{"formula": "Cd1 Cr1 Pt2", "sg": "P4/mmm", "case": "keeping the CrPt2Ag lattice", "xc": "DFT (r2SCAN)", "density of states within about 0.4 eV of the Fermi level [states/eV per atom]": 0.645, "shear modulus (Hill average) [GPa]": 77.97, "Young's modulus (Hill average) [GPa]": 206.9, "largest spin moment on one atom [μB]": 2.889, "Poisson's ratio (Hill average)": 0.327, "longitudinal speed of sound in a polycrystal [km/s]": 4.476}
{"formula": "Mo3 S8 Zr1", "sg": "Imm2", "xc": "DFT (LDA)", "remark": "doubtful: the average over energy may be far from the value at the Fermi level itself, and can even change the other way", "density of states within about 0.4 eV of the Fermi level [states/eV per atom]": 0.309}
{"formula": "IrPtNi4Al6", "sg": "I4mm", "xc": "DFT (LDA)", "density of states within about 0.4 eV of the Fermi level [states/eV per atom]": 0.428}
{"formula": "Bi1 Co2 Cu2 In2 Sb1", "sg": "P1", "case": "P1 site ordering, fraction of unlike pairs = 67%", "xc": "DFT (PBEsol)", "density of states within about 0.4 eV of the Fermi level [states/eV per atom]": 0.600, "energy relative to the Pm order [meV/atom]": -2.217}
{"formula": "TiNi3Ge2", "sg": "P63/mmc", "case": "-1.6% uniaxial strain along [0001]", "xc": "DFT (PBEsol)", "density of states within about 0.4 eV of the Fermi level [states/eV per atom]": 0.690, "energy relative to the unstrained cell [meV/atom]": 2.423, "uniaxial stress, positive in tension [GPa]": -3.757}
{"formula": "Al3Ga3N5As", "sg": "P3m1", "xc": "HLE17", "density of states within about 0.4 eV of the Fermi level [states/eV per atom]": 0.092}
{"formula": "Ca2 Cr1 P3", "sg": "P-1", "case": "(001) in-plane biaxial strain of -3%, no out-of-plane cell relaxation", "xc": "r2SCAN+rVV10", "density of states within about 0.4 eV of the Fermi level [states/eV per atom]": 0.393, "energy relative to the unstrained cell [meV/atom]": 14.66, "mean in-plane stress, positive in tension [GPa]": -4.095}
{"formula": "Sn1 Zr3", "sg": "I-4", "xc": "DFT (r2SCAN)", "density of states within about 0.4 eV of the Fermi level [states/eV per atom]": 0.970}
{"formula": "Cu2 Ga1 Te4 Zn1", "sg": "Fmm2", "xc": "hybrid DFT (HSE06)", "density of states within about 0.4 eV of the Fermi level [states/eV per atom]": 0.373}
{"formula": "Cu2CdSnS3Se", "sg": "Cc", "xc": "r2SCAN+rVV10", "density of states within about 0.4 eV of the Fermi level [states/eV per atom]": 0.308}
{"formula": "Cr1 Se4 Zn3", "sg": "P-43m", "case": "spin polarization neglected", "xc": "r2SCAN-L", "density of states within about 0.4 eV of the Fermi level [states/eV per atom]": 0.926}
{"formula": "Ag3 Mn1 Ni12", "sg": "P4/mmm", "xc": "hybrid DFT (HSE06)", "remark": "doubtful: the cells may be in different spin or electronic states, so their differences needn't come from the stated change", "density of states within about 0.4 eV of the Fermi level [states/eV per atom]": 0.410, "spin polarisation near the Fermi level [%]": -51.05, "largest spin moment on one atom [μB]": 3.905}
{"formula": "ScZr5Co6", "sg": "Immm", "case": "no spin", "xc": "DFT (PBEsol)", "density of states within about 0.4 eV of the Fermi level [states/eV per atom]": 1.033, "energy relative to the ferromagnetic start [meV per Co atom]": 2.92}
{"formula": "Cr1 S2", "sg": "P-3m1", "xc": "OFR2", "density of states within about 0.4 eV of the Fermi level [states/eV per atom]": 0.600, "spin polarisation near the Fermi level [%]": 77.36, "largest spin moment on one atom [μB]": 2.459}
{"formula": "CoNi4Si10", "sg": "C2/m", "case": "-1% uniaxial strain along [001]", "xc": "DFT (r2SCAN)", "density of states within about 0.4 eV of the Fermi level [states/eV per atom]": 0.197, "energy relative to the unstrained cell [meV/atom]": 1.275, "uniaxial stress, positive in tension [GPa]": -3.130}
{"formula": "Al1 Cu4", "sg": "P213", "case": "ε_biax = +3% in the (001) plane", "xc": "DFT (PBEsol)", "density of states within about 0.4 eV of the Fermi level [states/eV per atom]": 0.285, "mean in-plane stress, positive in tension [GPa]": 4.199}